Calculated properties

compound	symmetry	functional	remark	average electron effective mass [m_0]
Ba2GaO3Br	P4/nmm	PBEsol+D3(BJ)	-	0.34
LiNbIrTl	F-43m	BEEF-vdW	-	0.37
GeBiTe3	P-31m	r2SCAN+D3(BJ)	doubtful	0.19
YGe2TaO8	I-4m2	r2SCAN	-	1.78
Rb4Li2BiSb	Amm2	r2SCAN	-	0.17
Lu4S3O4	Amm2	r2SCAN	-	0.33
GaAl2As3	C2221	mBJ	doubtful	0.42
ordered Cd0.6Zn0.4Se0.2S0.2Te0.6	Cm	optB88-vdW	-	0.07
ordered BeGe0.5Si0.5As2	I-4	r2SCAN	-	0.31
Na2Li2SrP2	R-3m	LDA	-	0.38
Na2Ag2Br3I	C2	PBEsol	-	0.31
Zn2Cd4Te5Se	Cm	r2SCAN	-	0.10
Rb2AsCl5	I4mm	PBEsol+D3(BJ)	doubtful	0.85
RbAlSi	P-6m2	AM05	-	0.27
BaCdH2O2At2	Cm	rMGGAC	-	0.36
ordered PbSe0.8Te0.2	R3m	r2SCAN	-	0.39
BaAs2P	C2/m	HLE17	-	0.50
Li4BaAs2	R-3m	r2SCAN	-	0.44
RuNO2F6	Cmmm	r2SCAN+D3(BJ)	doubtful	6.70
vacancy-ordered double perovskite Cs2ZrBr6	Fm-3m	mTASK	doubtful	2.22
Mg3HfZr2Ir3In3	Imm2	PBEsol	doubtful	1.07
YAlCl6	C2	rVV10	doubtful	1.01
YSO	Cmce	r2SCAN	doubtful	0.54
Hf3TiRu2Pt2Sb4	C2	r2SCAN	-	1.09
BaMgBiF	P4/nmm	r2SCAN	-	0.34
AcAg2BSe3S	P1	r2SCAN	-	0.51
ordered PdSi0.5Ge0.5S3	Cm	r2SCAN+rVV10	-	0.51
Y3GaAlSb5	R3m	HSE06	-	0.08
ordered Ga0.8Al0.2As0.4Sb0.6	Imm2	r2SCAN	-	0.05
MgGeAs2O8	C2/m	MVS	-	0.41
ordered Zn0.5Cd0.5Al1.5Ga0.5O4	P-1	PBEsol	-	0.29
LiTaRuPb	F-43m	HLE17	-	0.40